Simulation summary

tetragonal ordered In0.5Al0.5Bi(1 1 0) surface (I-42d), slab thickness = 4.6 Å | sX-LDA | calculated band gap 1.0 eV
tetragonal GdCuOSe (P4/nmm) | HISS | largest on-site spin moment 6.924 μ_B
triclinic Co5Ag3 (P1), gold on the silver site (next to 6 Ag and 6 Co), sublattice concentration 1/12 | optPBE-vdW | average DOS within approximately ±0.4 eV of the Fermi level 1.127 states/eV per atom | spin polarization near the Fermi level -72.73 % | total spin moment ms of the cell 32.93 μ_B | largest on-site spin moment 1.687 μ_B
monoclinic Au3In2Sb (C2/m), neutral antimony on the gold site (site 2 of 2), relative to the pure elements, supercell of 36 atoms | DFT (PBEsol) (remark: doubtful) | energy of formation 0.9 eV